Calculated properties

r2SCAN predicts that grain boundary diffusion of Zr along the Σ5 (210)[001] symmetric tilt grain boundary in fcc Al (remark: this method missed its lab check) has a migration barrier of the pair of substitutional Zr and a vacancy on Al sites (along [001]) of 1.13 eV, a migration barrier of the pair of substitutional Zr and a vacancy on Al sites (along [1-20]) of 1.36 eV and a migration barrier of the Zr interstitial or interstitialcy (along [001]) of 1.50 eV.